Computed values

Within LAK on r²SCAN geometries, an In atom (neighbours O at 2.04, 2.08, 2.09, 2.12 and 2.21 Å; nearest metal Zn at 2.92 Å; 3.35 Å from the defect) at interstitial H (charge 0; as H on metal; nearest metals Zn at 1.7 Å, Ga at 2.4 Å, Zn at 2.5 Å, Ga at 2.8 Å and In at 3.0 Å) in a-InGaZnO4 (cooling rate 270 K/ps) (remark: a learned potential made the glass; the structure isn't a minimum in HSE06; the isotropic part lacks core polarization; this form is never the stable one in HSE06) is found to have an isotropic part of the ¹¹⁵In hyperfine tensor of -61.4 MHz, a smallest-magnitude principal value of the ¹¹⁵In hyperfine tensor of -58.5 MHz, a principal hyperfine parameter Aii of ¹¹⁵In (second largest in magnitude) of -61.8 MHz and an A_max(¹¹⁵In) (hyperfine principal value of largest magnitude) of -63.8 MHz.